DFT results

wurtzite Al0.67Sc0.33N with Gd on 8.33% of the cation sites (stress-free, one quasi-random Al28Sc16Gd4N48 cell, single domain) was studied in r2SCAN+rVV10 (remark: not checked against measurements), where its piezoelectric stress constant e33 equals 2.50 C/m², its piezoelectric stress constant e31 equals -0.70 C/m², its piezoelectric stress constant e15 equals -0.30 C/m² and its e31,f equals -2.32 C/m².
wurtzite-structure ZnO containing 8.33 at.% lithium and 8.33 at.% boron relative to total cations (stress-free, Zn₄₀Li₄B₄O₄₈ SQS supercell, one configuration, monodomain) was studied in r2SCAN+rVV10 (remark: not checked against measurements), where its piezoelectric stress constant e33 equals 1.47 C/m², its piezoelectric stress constant e31 equals -0.40 C/m², its piezoelectric stress constant e15 equals -0.44 C/m² and its e31,f equals -1.09 C/m².
Within PBEsol, wz-GaN alloyed with P at an anion fraction of 4.17% (unstrained single-domain Ga₄₈P₂N₄₆ supercell) (remark: not checked against measurements) is found to have a piezoelectric stress constant e33 of 0.72 C/m², a piezoelectric stress constant e31 of -0.39 C/m², a piezoelectric stress constant e15 of -0.27 C/m² and an e31,f of -0.56 C/m².
Within r²SCAN, wurtzite-structure Ga₀.₇₅Sc₀.₂₅N with 4.17% of its cation sites occupied by Lu (stress-free, Ga₃₄Sc₁₂Lu₂N₄₈ SQS supercell, one configuration, monodomain) (remark: not checked against measurements) is found to have a piezoelectric stress constant e33 of 1.56 C/m², a piezoelectric stress constant e31 of -0.50 C/m², a piezoelectric stress constant e15 of -0.25 C/m² and an e31,f of -1.24 C/m².